Computed values

Compound & System & Theory & Remark & Result \\
\hline
monolayer Ga2Se3 in the α-In2Se3 structure & relaxed from an initially polar configuration at a biaxial strain of -4%, lower cations in fourfold and upper cations in sixfold coordination & r2SCAN+rVV10 & not checked against measurements & calculated Eg 1.2 eV \\
amorphous indium-gallium oxide (3:1 In:Ga) & O atom (bonded to 4 In; 2.88 Å from the defect) at an O vacancy (charge 0; the missing O was bonded to 3 In; nearest metals In at 1.8 Å, In at 2.2 Å, In at 2.3 Å, In at 2.8 Å and Ga at 3.8 Å) & DFT (r2SCAN) & such values missed their lab check; a learned potential made the glass & ¹⁷O quadrupolar coupling constant C_Q 3.66 MHz; electric-field-gradient (EFG) asymmetry η 0.59 \\
low-density amorphous structure of InGaZnO4 at 5.24 grams per cubic centimetre & Ga atom (bonded to 4 O; 3.85 Å from the defect) at an O vacancy holding two H (charge +2; as one H on metal and a hydroxyl; the missing O was bonded to 2 Ga and 1 Zn; nearest metals Ga at 1.7 Å, Ga at 1.9 Å, In at 4.0 Å, Ga at 4.0 Å and Zn at 4.2 Å) & DFT (r2SCAN) & not checked against measurements; a learned potential made the glass; without the cell's charged background, about 0.2 eV higher per unit of positive charge; with the core hole its sign may differ & Ga 1s BE shift (initial state only) vs. mean Ga BE of the defect-free film 0.09 eV; defect-induced initial-state shift in the Ga 1s binding energy of the same atom 0.04 eV \\
wet-chemical Si-H bond oxidation by aqueous H2O2 in a SiH2(SiH3)-H cluster representing silicon & 3 extra explicit waters, c(etchant) = 1 mol/L, oxidation in one step & DLPNO-CCSD(T)/CBS//B3LYP-D4 plus ωB97M-V/SMD solvation & this method missed its lab check; the change with temperature is unreliable & common logarithm of the transition-state theory (TST) rate per bond per second in 1 molar etchant at 80 °C -10.4 \\
gas-phase ion-pair dissociation e⁻ + SeOF2 → SeF2⁺ + O⁻ + e⁻ & - & r2SCAN-D4//ωB97X-D3(BJ) & not checked against measurements & 0 K thermochemical threshold energy 12.95 eV \\
an isolated pair of neutral Xe and Ta atoms & lowest electronic state found, relative to the separate atoms & scalar-relativistic ωB97M-V & not checked against measurements; lacks spin-orbit coupling, which matters here & interaction energy at a separation of 1.2 Å 141.1 eV; interaction energy at a separation of 1.3 Å 97.25 eV; interaction energy at a separation of 1.4 Å 67.23 eV; interaction energy at a separation of 1.5 Å 46.20 eV; interaction energy at a separation of 1.6 Å 31.89 eV; interaction energy at a separation of 1.8 Å 15.38 eV \\
Be-substituted rocksalt MgO (8 Be_Mg per 16-f.u. cell) & SG P1, 1 SQS cell, unstressed & r2SCAN+rVV10 & not checked against measurements; the rock-salt cell is probably only metastable & average Be bond length 1.584 Å; minimum first-shell bond length R_min of Be 1.520 Å; effective coordination number (ECN) of beryllium 3; maximum atomic displacement of Be relative to its ideal position 1.20 Å; average Mg bond length 2.061 Å; minimum first-shell bond length R_min of Mg 1.922 Å \\
Ru(0001) without adsorbates & one impact of a neutral 25 eV Ar atom, arriving at 90° to the surface plane, directed at a point 0.1 Å from the center of the broadest gap among the uppermost atoms, line of approach 1.46 and 1.58 Å from two top ruthenium atoms, target at 0 K, depths beneath the host's outermost atom, negative toward the vacuum & r2SCAN molecular dynamics & one trajectory, not a mean & kinetic energy carried by the projectile 1.2 fs into the trajectory 25.04 eV; kinetic energy carried by the projectile 7.1 fs into the trajectory 24.98 eV; kinetic energy carried by the projectile 13 fs into the trajectory 24.62 eV; kinetic energy carried by the projectile 19 fs into the trajectory 23.19 eV; kinetic energy carried by the projectile 25.4 fs into the trajectory 18.30 eV; kinetic energy carried by the projectile 31.5 fs into the trajectory 8.81 eV \\
bare α-quartz SiO2(0001), closed by siloxane bridges & etch step (*O)4Si + HF(g) + HF(g) → (*O)3SiF + *OH + HF(g) (HF breaking the Si-O back bond, with a second HF as the proton's relay), 1.44 nm² supercell & r2SCAN+rVV10 & not checked against measurements; includes a rearrangement after desorption & desorption energy of the gas-phase product -0.15 eV \\
TaN(001)/a-HfO2/TaN(001) MIM structure with 4.8 added oxygen atoms per nm² & Hf atom (bonded to 7 O at 2.02 to 2.49 Å; 2.4 Å from the defect's centre; 3.0 Å into the amorphous HfO2 from the electrode's outer plane) at an O vacancy (2.0 Å into the amorphous HfO2 from the electrode's outer plane) in a stack & PBEsol ΔSCF on r2SCAN geometries & atoms' shifts narrowly missed their lab check; one small model of the interface; the stack has a lower, rebuilt form; includes a wider rearrangement of the stack; atoms move off their sites; a lower structure may be missing; a final state screened by an electron from the metal, up to 1 eV under the poorly screened one; the oxide's binding energies are probably too high & Hf 4f XPS binding energy difference (solid vs. Fermi level minus gas-phase HfF4 vs. vacuum level) -8.20 eV \\
clean (110) facet of Mo & reaction Ru(tmm)(CO)3 → C7H5O3Ru* + H* (by C-H scission; Ru(tmm)(CO)3 = tricarbonyl(trimethylenemethane)ruthenium) at a full inhibitor layer of aniline (bound by aniline → C6H6N* + ½ H2; 2.6 per nm²), 1.54 nm² surface unit cell, gas-phase pressure of 10 Pa & transition-state theory on rev-vdW-DF2//r2SCAN+rVV10 & not checked against measurements; assumes that the H is carried off; the inhibitors move aside, over an unknown barrier; with estimated vibrations & lg(r_net / s⁻¹) per site, competing pathways excluded, T = 150 °C -26.2; lg(r_net / s⁻¹) per site, competing pathways excluded, T = 250 °C -21.8; lg(r_net / s⁻¹) per site, competing pathways excluded, T = 350 °C -18.8 \\
ferroelectric orthorhombic hafnium dioxide & Va(O), charge +1, spin 1/2, on the O site with 3 Hf at a mean 2.10 Å, about C1 symmetry, nucleus: Hf with 6 O at 2.01 to 2.22 Å, 3.95 Å from the atom with the most spin & hybrid DFT (HSE06) & the electron may be partly the host's own & net unpaired spin inside the atomic Voronoi polyhedron 0.148 electrons; site-projected net spin of s character (PAW sphere) 0.002 electrons; PAW-sphere p spin population of the atom 0.005 electrons; d-orbital spin population in the atom's PAW sphere 0.048 electrons \\